Computed values

* Mo(321) with adsorbed CH₃C(CH₃)N: rev-vdW-DF2 (remark: this method missed its lab check) formation energy taking CH₄(g), NH₃(g) and H₂(g) as reference states 0.78 eV
* O vacancy in the interfacial region of orthorhombic Hf₀.₅Zr₀.₅O₂(100) on amorphous SiO₂, 4.6 Å into the amorphous SiO2 from interface 2, at a site bonded to 2 Si, Fermi level at the VBM of orthorhombic Hf0.5Zr0.5O2, against O2 molecules: HISS (remark: one site in one model; not checked against measurements) ΔH_f (q = +1) 4.38 eV, ΔH_f (q = 0) 5.78 eV
* Al(N(CH3)2)Cl adsorbed on Al-terminated γ-TiAl(110): rev-vdW-DF2 (remark: this method missed its lab check) formation energy relative to Al(s), CH₄(g), NH₃(g), HCl(g) and H₂(g) -1.44 eV
* interstitial hydrogen close to the interface of m-HfO₂(001) with amorphous SiO₂, 1.5 Å into the amorphous SiO2 from interface 1, bonded to 1 O at charge +1, bonded to 1 Hf + 1 Si at charge -1, Fermi level at the VBM of monoclinic HfO2, against H2 molecules: r²SCAN (remark: one site in one model; the H stays a proton, with its electrons on the stack's own atoms; not checked against measurements) ΔH_f (q = 0) 1.75 eV